compound  case  theory  remark  C_Q (e²qQ/h) of ⁷¹Ga [MHz]  EFG asymmetry parameter η
amorphous InGaZnO4  Ga atom (neighbours O at 1.84, 1.85 and 1.87 Å; H at 1.59 Å; nearest metal Zn at 2.69 Å; 1.59 Å from the defect) at an O vacancy holding two H (charge 0; as two H on metals; the missing O was bonded to 1 In, 1 Ga and 1 Zn; nearest metals Ga at 1.9 Å, Zn at 2.3 Å, In at 2.5 Å, Ga at 2.8 Å and Ga at 3.1 Å)  HSE06 on r2SCAN geometries  such values missed their lab check; a learned potential made the glass; includes a lasting rearrangement of the glass  -14.5  0.69